Calculated properties

HSE06 predicts that the (101̄0) facet of Cu₅Mg (R32) (7.8 Å thick) (remark: doubtful: it includes the strain energy of another functional's geometry) has a surface energy per unit area of 1.33 J m⁻².